Simulation summary

shcherbinaite (V2O5) was studied in r²SCAN, where its formation energy equals -2.5 eV per atom. When it is measured, the formation enthalpy is -373 kcal/mol, or -2.31 eV/atom (298 K).
monoclinic CsSbS2 (space group #14) was studied in vdW-DF2, where its formation energy equals -0.9 eV per atom.
Within GGA-PBEsol, Zn2Mo3O8 (space group P63mc) is found to have a formation energy of -1.9 eV per atom.
Within vdW-DF2, yellow-phase CsSnI3 (space group Pnma) is found to have a formation energy of -1.1 eV per atom.
Within B3LYP, triclinic Cs2In2(Te4O10)(TeO3)2 (space group #2) is found to have a formation energy of -1.3 eV per atom.
Within revPBE+D3, monoclinic CeMoO4Cl (space group #7) is found to have a formation energy of -2.4 eV per atom.
Ag2MoI4O14 (space group C2/c) was studied in HSE06, corrected for spin-orbit coupling, where its formation energy equals -0.5 eV per atom.
Within PBE0, olivine-type Cd2GeO4 is found to have a formation energy of -1.4 eV per atom.
antifluorite Rb2O was studied in vdW-DF2, where its formation energy equals -1.2 eV per atom. As measured, it has a formation enthalpy of -339 kJ/mol (298 K).
rhombohedral TlBiS2 (space group #166) was studied in HSE, where its formation energy equals -0.4 eV per atom.
Within rev-vdW-DF2, monoclinic NaV2O4 (space group #15) is found to have a formation energy of -2.4 eV per atom.
tetragonal Rb2Cu2TiS4 (space group #132) was studied in optB88-vdW, where its formation energy equals -1.2 eV per atom.